DFT results

Task: estimate the PBE result for Co₂P (Pnma) (remark: doubtful: it includes the strain energy of another functional's geometry).
Answer: ΔHf -0.48 eV per atom
In experiments on Co2P (Pnma), the formation enthalpy is -44.8 kcal/mol (298 K).